Computed values

Task: estimate the mBEEF result for AgPtSb in F-43m (on the lattice of CuPtSb).
Answer: electronic density of states near the Fermi level (within about 0.2 eV) 0.392 states/eV per atom and Fermi velocity averaged over the Fermi surface 10.31 10⁵ m/s

Q: What does MS0 give for Cu2AgAsTe4 in I-42m (+0.8% biaxial strain parallel to (001))?
A: The electronic density of states near the Fermi level (within about 0.2 eV) is 0.216 states/eV per atom.

Q: What does MS-B86bl give for Sr2PtZn in P4/mmm?
A: The electronic density of states near the Fermi level (within about 0.2 eV) is 0.602 states/eV per atom and the ΔE (vs. R3m phase) is 218.6 meV atom⁻¹.

Q: What does MS-B86bl give for FeReB2 in Amm2?
A: The electronic density of states near the Fermi level (within about 0.2 eV) is 0.513 states/eV per atom, the Fermi velocity averaged over the Fermi surface is 3.718 10⁵ m/s, the degree of spin polarisation around EF is -24.99 % and the maximum local spin moment is 1.766 μB.

Q: What does GGA-PBEsol give for WSi in P4/nmm?
A: The electronic density of states near the Fermi level (within about 0.2 eV) is 0.234 states/eV per atom, the Fermi velocity averaged over the Fermi surface is 5.053 10⁵ m/s, the GH is 171.7 GPa, the E_VRH is 421.0 GPa, the C11 is 395.9 GPa and the C12 is 181.5 GPa.

Q: What does optB88-vdW give for PtRu2 in R32?
A: The electronic density of states near the Fermi level (within about 0.2 eV) is 1.207 states/eV per atom.

Task: estimate the vdW-DF2 result for RhRuLaAs2 in I-4m2 (with the lattice vectors of CaRuRhAs2) (remark: doubtful: it relaxed to a cell whose proportions differ from the given one's by over 8%).
Answer: electronic density of states near the Fermi level (within about 0.2 eV) 0.653 states/eV per atom

Q: What does MS-PBEl give for Co3Fe2Ge in P-3m1?
A: The electronic density of states near the Fermi level (within about 0.2 eV) is 0.396 states/eV per atom, the degree of spin polarisation around EF is -16.21 % and the maximum local spin moment is 3.003 μB.

Task: estimate the HSE result for VPd2Au in P4/mmm (+1.5% uniaxial strain along [100]).
Answer: electronic density of states near the Fermi level (within about 0.2 eV) 0.678 states/eV per atom, Fermi velocity averaged over the Fermi surface 4.636 10⁵ m/s, elastic strain energy 0.820 meV atom⁻¹ and σ (uniaxial, tension positive) 1.977 GPa

Task: estimate the HISS result for Al6PdCa in P4/mmm.
Answer: electronic density of states near the Fermi level (within about 0.2 eV) 0.246 states/eV per atom

Task: estimate the LDA result for CdNi2Ba in R-3m.
Answer: electronic density of states near the Fermi level (within about 0.2 eV) 0.621 states/eV per atom and Fermi velocity averaged over the Fermi surface 4.783 10⁵ m/s

Q: What does r²SCAN give for AlZnCuBa in R3m?
A: The electronic density of states near the Fermi level (within about 0.2 eV) is 0.539 states/eV per atom and the Fermi velocity averaged over the Fermi surface is 4.742 10⁵ m/s.